When BaAgSO (Pmmm) is calculated with r2SCAN-L (remark: doubtful: the cell and its end members may not have kept one structure), the mixing energy relative to BaAgO2 and BaAgS2 in the P4/mmm structure is 179.5 meV/atom.